Calculated properties

Ba₈In₂Bi [No. 12] was studied in DFT-r2SCAN, where its number of electrons in occupied 6s states per Bi atom equals 1.9, its barycentre of the filled part of the Bi 6s band referenced to the Fermi energy equals -10.60 eV, its number of electrons in occupied 6p states per Bi atom equals 4.8 and its barycentre of the filled part of the Bi 6p band referenced to the Fermi energy equals -2.18 eV.
ScHf3N [Pmn21] was studied in DFT-r2SCAN, where its shear elastic modulus equals 68.5 GPa, its E-modulus equals 173 GPa, its Poisson's ratio σ equals 0.26, its ρ_calc equals 10.6 g/cm^3, its hydrostatic bulk modulus equals 119 GPa and its universal elastic anisotropy (A_U) equals 0.55.
barium pyroarsenate [No. 2] was studied in DFT-r2SCAN, where its average Ba Bader charge equals 1.68 e, its average As Bader charge equals 2.77 e and its average O Bader charge equals -1.27 e.
TaFe₂Pt [No. 119] was studied in DFT-r2SCAN, where its heat of formation equals -0.29 eV per atom.
Mn₂₃FeO₃₂ [No. 2] was studied in r²SCAN+U, where its electron effective mass equals 1.60 m0.
Within DFT-r2SCAN, copper hydrogen phosphate [No. 148] is found to have a NN H–O separation of 0.99 angstrom, a NN P–O separation of 1.52 angstrom and a NN Cu–O separation of 1.92 angstrom.
RbSrFeBr₅ [No. 15] was studied in r²SCAN+U+rVV10, where its modulus of the strontium nuclear quadrupole coupling e²Qq/h equals 43.9 MHz, its position of the highest-frequency peak in the strontium NQR spectrum equals 7.30 MHz, its V_zz at the Fe nucleus equals 18.6 ×10²¹ V/m² and its EFG asymmetry (Fe) equals 0.07.
Within DFT-r2SCAN, SrCu₃Sb₂ [No. 12] is found to have a density of states at the Fermi level with spin-orbit coupling of 0.24 per eV per atom.